compound	space group	system	functional	remark	result
Be₁₇Nb₂	R-3m	r2SCAN lattice parameters and atomic positions	LAK	-	a-axis ρ₀λ figure of merit in the constant-mean-free-path approximation 15.8 ×10⁻¹⁶ Ω m²; c-axis ρ₀λ figure of merit in the constant-mean-free-path approximation 14.1 ×10⁻¹⁶ Ω m²; ρ·λ (constant-MFP model, with ρ taken as 3/Tr σ) 15.2 ×10⁻¹⁶ Ω m²
β-Si₃N₄(0001) functionalized with NH₂ at 6.0/nm² and NH at 6.0/nm²	-	band of the skeletal bend at C bonded to Mo and O (mixed with the skeletal bend at Mo bonded to five C and N; the lower in wavenumber of 2 such; one mode per cell) at the reacting site after the step Mo(CO)6 → Mo(CO)5* + CO, in-plane cell area of 1.5 nm²	r²SCAN+rVV10	the product may have lower forms	band composition (share of the assigned motion) 61 %
Rh(CH3CH(CH2)CH3)Cl2 adsorbed on Al/Rh-terminated RhAl(110)	-	-	rev-vdW-DF2	this method missed its lab check	formation energy referenced to solid Rh and gas-phase CH₄, HCl and H₂ 0.81 eV
single antimony atom on the (0001) face of cobalt	-	-	transition-state theory on r²SCAN+rVV10 with RPBE's prefactor	this method missed its lab check on barriers; the program warned about an electronic state; only a scale, as the barrier is under 3 kT	adatom hop rate per path along the easy diffusion direction at 25 °C 9.7e+10 s⁻¹; adatom hop rate per path along the easy diffusion direction at 100 °C 1.6e+11 s⁻¹; adatom hop rate per path along the easy diffusion direction at 250 °C 2.8e+11 s⁻¹; adatom hop rate per path along the easy diffusion direction at 400 °C 3.8e+11 s⁻¹
aqueous cleavage of the Si-O bond of Si(OH)-O at a bridgehead of the cage Si(OSiH2O)3SiH (a cluster model of SiO2) by acid hydrolysis with H3O⁺	-	3 added explicit waters, c(etchant) = 1 mol/L, along the associative path	ωB97M-V/SMD//B3LYP-D4	this method missed its lab check; probably too high, as the hydronium must stay beside the bond	Gibbs energy ΔG of the post-reactive complex relative to the reactants at infinite separation (25 °C) 47.8 kJ/mol
clean ruthenium (0001) surface	-	reaction [C3H8N]* + Hf(NMe2)4 → NMe2* + [C3H8N]Hf(NMe2)3* (Hf(NMe2)4 = tetrakis(dimethylamido)hafnium) at a full inhibitor layer of trimethylamine (bound by NMe3 → C3H8N* + ½ H2; 3.2 per nm²), less one molecule per cell,, A = 1.57 nm² per cell	optB88-vdW//r²SCAN+rVV10	not checked against measurements	energy change of reaction from isolated reactants to adsorbed products -0.43 eV
thermal ALD cycle MoF₆ / purge / B₂H₆ / purge for Mo on Mo(321)	-	doses: 10 Pa for 2 s then 100 Pa for 10 s, with 5 s purges	a mean-field microkinetic model on r²SCAN+rVV10//rev-vdW-DF2 (worse than guessing on published processes)	this model missed its lab check; every site acts as a step edge in the model; saturation is unsure, as dense layers rebuild the surface; self-limited growth	net per-cycle Mo growth at 200 °C 0.95 atoms/nm²; net per-cycle Mo growth at 300 °C 2.4 atoms/nm²; net per-cycle Mo growth at 400 °C 13 atoms/nm²
bare Pt(111)	-	reaction Hf(MeCp)2Me2 → Hf(MeCp)Me2* + MeCp* (Hf(MeCp)2Me2 = dimethylbis(methylcyclopentadienyl)hafnium), 1.07 nm² cell	r²SCAN+rVV10	not checked against measurements; its electronic state is in doubt	E(adsorbed products) − E(separated reactants), with the surface annealed -4.16 eV
Al(NMe2)3 adsorbed on Si(100)-(2×1), with one OH and one H on each dimer, and every OH on the same side of the row	-	coverage 0.85 per nm², reacted: AlC6H19N3 (with H from the surface, on O)	r²SCAN+rVV10	not checked against measurements; counts from the monomer, though the vapour can be largely dimers; other products may be lower	adsorption energy of the reacted state relative to the gas-phase molecule (negative if exothermic) -3.05 eV
InMe3 adsorbed on bare cubic TaN(100), distorted	-	intact molecule, surface coverage 0.65 nm^-2	vdW-DF2	the same calculation in r2SCAN+rVV10 missed its lab check; the thin slab distorts; the surface is metastable, as it has a lower form; at best metastable, as a reacted form is lower in r2SCAN+rVV10	adsorption energy E_ads (negative = exothermic) -0.69 eV
α-cristobalite SiO2(101) with 4.9 single silanols per nm²	-	surface O atom (bonded to Si, and to Mo of the adsorbate; 0.3 Å below the adsorbate-free surface's top heavy atom) beside the adsorbed product of the step O-MoCl4* + BEt3 → O-MoEtCl3* + BEt2Cl (earlier: MoCl5 binds at O-H and loses Cl as HCl), coverage 0.61 per nm²	PBEsol ΔSCF on r²SCAN+rVV10 geometries	its lab check passed, but had no case like this; the product may have lower forms	O 1s BE (vs. E_vac of the adsorbate-free surface, one-point calibration to experiment) 538.12 eV; O 1s CLS relative to the substrate component 0.18 eV
Cu	Fm-3m	Ti-Ti pair (Ti on Cu's site), cell with 108 lattice sites, actual separation 4.40 Å, nominal site separation 4.37 Å, 2 mutual host neighbours	r²SCAN	this method missed its lab check on indium's pairs in Cu and Ag; the interaction reaches far, so further shells and periodic images may matter	binding energy (positive for attraction) 0.111 eV
B1 MgO with 4 substitutional Be on the Mg sublattice per 16-formula-unit supercell	-	one quasi-random cell, (001) film at -1% biaxial strain, space group P1, pseudocubic axes a ≤ b, single domain at 0 K and fixed strain	LDA	the same calculation in r2SCAN+rVV10 missed its lab check; r2SCAN+rVV10 misses the rise in permittivity seen in real (Be,Mg)O films	min. principal dielectric constant (static) 8.33; intermediate principal value of the static permittivity tensor 9.20; maximum static dielectric eigenvalue ε_max 12.2
initially bare m-HfO₂(-111) at an oxygen replacement density of 1.5 nm⁻², with 2 Br taking the place of each O	-	reaction O(surface) + 2 HBr(g) → 2 Br(surface) + H2O(g), surface area of 1.31 nm² per cell	RPBE//r²SCAN+rVV10	not checked against measurements	ΔEr averaged over coverage from 0 to this value -1.19 eV; ΔEr averaged over the coverage interval starting at 0.8 nm⁻² and ending at this coverage -1.06 eV
glassy SiO_x at x = 1.75 (Si₄₀O₇₀ structural model)	-	reaction Si-O + HF → Si-F + H-O of one molecule with one Si-O bond, at one 1.63 Å bond picked for a low product, with the attacked Si bonded to 4 O, and the leaving O to 2 Si at an angle of 139° to the bond, with the molecule beside it, before it reacts	r²SCAN+rVV10	the glass is a bond-switching model	Si(attacked)–O(leaving) distance 1.63 Å; d(Si–F) between the attacked atom and the F from the molecule 4.39 Å; separation of the migrating hydrogen from the molecule-derived fluorine 0.95 Å; distance between the leaving-group oxygen and the transferring hydrogen 4.07 Å
wurtzite AlN	-	substitutional Si impurity at the Al site, defects of charge +1 at 1×10²⁰ cm⁻³, no scattering by free electrons or holes, mean over crystal directions	r²SCAN + T-matrix and Boltzmann transport	this method missed its lab check on dopants that give free carriers; the defect's scattering is probably a little low	κph at 300 K for a 20 nm phonon-boundary scattering length 35.0 W/m-K; κph at 300 K for a 100 nm phonon-boundary scattering length 93.0 W/m-K; κph at 300 K for a 1000 nm phonon-boundary scattering length 199 W/m-K
amorphous In-Zn mixed oxide with a molar In-to-Zn ratio of 1:3	-	O atom (bonded to 1 In and 2 Zn; 2.54 Å from the defect) at interstitial H (charge -1; as H on metal; nearest metals Zn at 1.8 Å, Zn at 1.9 Å, In at 2.1 Å, Zn at 2.9 Å and Zn at 3.0 Å)	r²SCAN	not checked against measurements; a learned potential made the glass; usually not the lowest form at this charge; without the cell's charged background, about 0.2 eV higher per unit of positive charge; with the core hole its sign may differ	O 1s binding energy shift in the initial-state approximation, relative to the O mean in the pristine film -0.38 eV; ΔEB(O 1s, initial state) with respect to the same site in the defect-free cell -0.24 eV
Yb on the Al site at the 180° domain boundary on the (10-10) plane in wurtzite AlN	-	zigzag IDB*, defect charge 0 e, 1 defect/93 Å² of domain wall, wall constrained to stay flat while moving	LDA on r²SCAN+rVV10 geometries	not checked against measurements	energy barrier for the DW to step through the point defect, easy direction of motion 3.055 eV; activation energy for the domain wall to step through the defect (harder direction) 3.175 eV; maximum cumulative energy rise as the domain wall passes the defect, easier direction 3.122 eV; overall activation energy for the domain wall to cross the defect, harder direction 3.175 eV; Eb of the pristine domain wall (same wall area) 2.976 eV
hexagonal Pd₂Ge	P-62m	r2SCAN lattice parameters and atomic positions	PBEsol + Boltzmann transport with a constant mean free path	the same calculation in r2SCAN missed its lab check; the mean Hall coefficient's sign depends on the scattering that is assumed	normal Hall coefficient at 295 K (low field along a, negative for n-type conduction) 4.90 ×10⁻¹⁰ m³/C; ordinary Hall coefficient R0 in the low-field limit (T = 295 K, H ∥ c, negative for electrons) -3.10 ×10⁻¹⁰ m³/C; orientationally averaged weak-field ordinary Hall coefficient at 295 K 2.23 ×10⁻¹⁰ m³/C
gas-phase EI fragmentation GaHBr + e⁻ → [GaBr]⁺ + H + 2e⁻	-	-	B2GP-PLYP-D3(BJ)//ωB97X-D3(BJ)	not checked against measurements	thermochemical threshold at 0 K 10.46 eV
F on O's site in amorphous InGaZnO4 of low density (5.53 g/cm³)	-	at an O site originally bonded to Ga at 1.86 Å, Zn at 1.94 Å, In at 2.32 Å, In at 2.40 Å	r²SCAN	a learned potential made the glass; not checked against measurements; one site in one model; in a larger cell the conduction band may take its electrons	(+/-) charge transition level below the CBM -0.69 eV
an O vacancy near the interface of SiO2 on GaN(1-100)	-	3.5 Å into the amorphous SiO2 from interface 2, at a site bonded to 2 Si	HSE06	one site in one model; shallow levels aren't counted	stable charge state at the VBM of GaN 2 e; stable defect charge state at EF = EC of GaN 0.00 e
amorphous indium gallium zinc oxide with an atomic ratio of In:Ga:Zn = 3:2:1	-	O atom (bonded to 1 In, 2 Ga and 1 Zn; 2.80 Å from the defect) at an O vacancy holding one H (charge -1; as H on metal; the missing O was bonded to 2 In, 1 Ga and 1 Zn; nearest metals Ga at 2.1 Å, In at 2.1 Å, Zn at 2.4 Å, In at 2.5 Å and In at 3.6 Å)	HSE06 on r²SCAN geometries	such values missed their lab check; a learned potential made the glass; metals trap two of the electrons, and in HSE06 such forms are almost never as stable as charge +1; includes a lasting rearrangement of the glass	¹⁷O quadrupolar coupling constant C_Q 3.36 MHz
ordered In₀.₁₂₅Al₀.₈₇₅N	Cm	substitutional Ru impurity at the In site, alloy with an ordered atomic arrangement	r²SCAN	the spin is unsure	Ru local moment for q = +2 (PAW sphere) 0.64 Bohr magnetons; Ru local moment for q = 0 (PAW sphere) 0.66 Bohr magnetons; Ru local moment for q = -2 (PAW sphere) 2.03 Bohr magnetons
wurtzite AlN with Gd on 33.3% of the cation sites	-	stress-free, one quasi-random Al32Gd16N48 cell	HSE06	not checked against measurements	a-axis lattice constant 3.357 Å; unit-cell edge c 5.233 Å
gaseous PtCl4	-	name: platinum tetrachloride	B2GP-PLYP-D3(BJ)//ωB97X-D3(BJ)	not checked against measurements	electron affinity (vertical) 4.79 eV; adiabatic electron affinity Eea 4.95 eV; vertical detachment energy (VDE) of the anion 5.03 eV
adsorbate-free W(110)	-	surface W atom (bonded to 10 W, and to C of the adsorbate; 0.1 Å above the adsorbate-free surface's top heavy atom; one of 3 alike) beside reacted AlMe2(OiPr) (split into C4H10AlO (on W) and CH3 (on W)), areal coverage of 0.88 per square nanometer	RPBE ΔSCF on r²SCAN+rVV10 geometries	its lab check passed, but had no case like this; other products may be lower	W 4f7/2 core-level binding energy relative to EF (calibrated against one experimental peak) 31.26 eV; W 4f7/2 CLS relative to the substrate component -0.13 eV
Si₃N₄/Al₀.₂₅Ga₀.₇₅N stack with interfaces on the polar Al₀.₂₅Ga₀.₇₅N faces	-	N atom (bonded to 3 Ga at 1.86 to 1.87 Å; 5.6 Å from the defect's centre; 0.8 Å into the Al0.25Ga0.75N from the interface at the N face (000-1) of Al0.25Ga0.75N) at an N vacancy (charge -1; 1.4 Å into the amorphous Si3N4 from the interface at the N face (000-1) of Al0.25Ga0.75N) in a stack	PBEsol ΔSCF on HSE06 geometries	atoms' shifts narrowly missed their lab check; one small model of the interface	ΔEB^final(N 1s), screening term only, vs. the same atom without the defect 0.03 eV
reaction Rh(acac)3* → Rh(CH3C(O)CHC(CH2)O)(acac)2* + H* on Rh(111) precovered with 2.5 CH3 per nm²	-	1.57 nm² cell, acac: acetylacetonate	harmonic transition-state theory on r²SCAN+rVV10//rev-vdW-DF2	the same calculation in rev-vdW-DF2 missed its lab check on clean surfaces' barriers; the search may have missed a lower arrangement of the layer; any barrier to entering the layer is left out; the slab's lower magnetic state isn't used; may be too fast, as any rise to the separated fragments isn't counted	log10 of the reactive uptake coefficient at 300 °C, excluding site blocking by the layer 0.0
bare Ir(111)	-	S atom (in F3S; bonded to 3 F, and to 3 Ir of the surface) of reacted SF4 (split into F3S (on Ir) and F (on Ir)), coverage 0.98 per nm²	PBEsol ΔSCF on r²SCAN+rVV10 geometries	not checked against measurements; other products may be lower	sulfur 2p3/2 core-electron binding energy shift (ΔCEBE) from S bonded to 4 F in gaseous SF₄, after addition of the work function of the surface without adsorbate -5.37 eV
single N atom inserted into amorphous Ta₂N	-	for 50% equilibrium filling of the most stable site under ideal N₂ gas, averaged over the simulated samples	RPBE on rescaled r²SCAN geometries	not checked against measurements; a learned potential made the glass	log₁₀[p_gas(25 °C)/bar] -50.3; log₁₀[p_gas(100 °C)/bar] -38.3; log₁₀[p_gas(400 °C)/bar] -17.2
O adatom on free-standing monolayer 2H-WTe₂	-	-	HSE06	the same atoms are lower as another defect; not checked against measurements	ΔHf(q = 0) vs O₂ gas 0.32 eV